Computed values

Formula & Space group & System & Functional & Remark & Result \\
\hline
Cu2GeSe3 & Cc & +1% uniaxial strain along [100] & DFT-PBEsol & - & strain energy 0.520 meV atom⁻¹; uniaxial stress (tension positive) 0.822 GPa \\
rhombohedral B2AsSb & R3m & - & DFT-PBEsol & - & elastic modulus C33 288.0 GPa; elastic modulus C44 91.86 GPa; Hill-averaged Poisson ratio 0.168; Vickers hardness (empirical model) 15.29 GPa; isotropic aggregate VP 6.629 km/s; vt (polycrystal) 4.186 km/s \\
tetragonal Ac2HfN2O2 & I4/mmm & - & SevenNet-0 (machine-learned potential) & - & mean atomic volume 17 Å³ per atom \\
Fe2Co3PtNi2 & Pmm2 & - & DFT-HSE06 & doubtful: it relaxed to a cell whose proportions differ from the given one's by over 8% & E_form -0.3 eV/atom \\
Mg4Ce2PtCu & Amm2 & +2.25% shear strain between [100] and [010] & DFT-PBEsol & - & magnetic moment per atom 0.2 μ_B/atom \\
Sc2Ti6N & Fm-3m & +1.5% uniaxial strain along [001] & DFT-r2SCAN & - & mean atomic volume 17 Å³ per atom \\
tetragonal RuNi2Ga & P4/mmm & - & DFT-PBEsol & - & E_form -0.1 eV/atom \\
rhombohedral ordered Ga0.875Al0.125P0.5As0.5 & R3m & - & SevenNet-l3i5 (machine-learned potential) & without LO-TO splitting & highest phonon wavenumber at q = 0 (without LO–TO splitting) 418 1/cm \\
tetragonal AgCuCdSiSe4 & I-4 & - & DFT-PBEsol & - & theoretical energy band gap 0.2 eV \\
tetragonal MnCu4Al5 & P4/mmm & - & DFT-PBEsol & - & mean atomic volume 13 Å³ per atom \\
tetragonal Ti2Ir3CuSi4 & P-4m2 & - & OFR2 & - & E_form -0.6 eV/atom \\
rhombohedral MgAlInGeO6 & R3 & at the lattice parameters of MgAlInSnO6 & r2SCAN+rVV10 & - & harmonic mean of the directional hole effective masses 2.055 mₑ \\
tetragonal Mg2GdCu & I4/mmm & - & DFT-HSE06 & - & theoretical energy band gap 0.0 eV \\
trigonal ordered Sc0.5Ga0.5N & P-3m1 & at the lattice parameters of InGaN2 & DFT (LDA) & - & harmonic mean of the directional hole effective masses 0.583 mₑ \\
tetragonal ordered MnSn0.5Ge0.5 & I4mm & +2% biaxial strain parallel to (001) & DFT-r2SCAN & - & lattice constant a 2.933 Å; lattice constant c 14.20 Å; ρ_calc 8.185 g/cm³; average nearest-neighbor distance 2.525 Å; shortest Mn–neighbor distance in the first coordination shell 2.471 Å; longest center-to-vertex distance in the Mn coordination polyhedron 2.933 Å \\
CBrN & P4/nmm & at 1 GPa & HSE06+D3 & - & frequency of the lowest Γ-point optical mode (negative values denote imaginary frequencies) 63.97 1/cm \\